First-principles data

Zn2HgMg2Se5 in R3m, no. 160 / HSE (remark: without LO-TO splitting) / highest-frequency Γ mode without LO–TO splitting: 322 1/cm